crystal & system & method & remark & result \\
\hline
reconstructed amorphous SiO$_2$ with F & one impact of a neutral 5 eV Cl atom, incidence along the surface normal, lateral distance 0.56 Å to the F atom 1.4 Å below the top and 0.92 Å to the Si atom 2.3 Å below the top, slab temperature 0 K & r²SCAN molecular dynamics & the total energy wasn't well conserved; one trajectory, not a mean; a learned potential made the glass & total kinetic energy of the atoms remaining at the end of the 412 fs trajectory 1.30 eV; final potential energy gain after 412 fs 0.97 eV; total energy absorbed by the damping that represents the bulk at the final time of 412 fs 1.75 eV \\
bare Si(111), with adatoms and rest atoms (2×2) & one impact of a neutral 50 eV Ar atom, normal-incidence trajectory, lateral offset 1.28 Å from Si (1.3 Å below top) and 1.35 Å from Si (1.8 Å below top), T = 0 K & r²SCAN molecular dynamics & one trajectory, not a mean & total kinetic energy of the atoms remaining at the end of the 532 fs trajectory 6.70 eV; final potential energy gain after 532 fs 18.90 eV; total energy absorbed by the damping that represents the bulk at the final time of 532 fs 24.38 eV \\
(100)-oriented Si$_{0.5}$Ge$_{0.5}$ (2×1 surface reconstruction, termination of 1 Cl/dimer atom) & one impact of a neutral 50 eV Ar atom, incident at 75° from the normal, on a line that passes 1.85 Å from Cl 1.9 Å above the top and 1.08 Å from Cl 2.0 Å above the top, slab at 0 K & r²SCAN molecular dynamics & the error in the total energy is over a tenth of the energy lost; one trajectory, not a mean & total kinetic energy of the atoms remaining at the end of the 596 fs trajectory 2.40 eV; final potential energy gain after 596 fs 2.19 eV; total energy absorbed by the damping that represents the bulk at the final time of 596 fs 3.08 eV \\
bare TiN(100) & one impact of a neutral 25 eV Cl atom, incident along the normal, aimed at a point 0.1 Å from the highest Ti atom, on a line that passes 0.10 Å from Ti 0.2 Å below the top and 0.10 Å from N 2.2 Å below the top, slab at 0 K & r²SCAN molecular dynamics & one trajectory, not a mean & total kinetic energy of the atoms remaining at the end of the 228 fs trajectory 8.50 eV; final potential energy gain after 228 fs 8.07 eV; total energy absorbed by the damping that represents the bulk at the final time of 228 fs 6.65 eV \\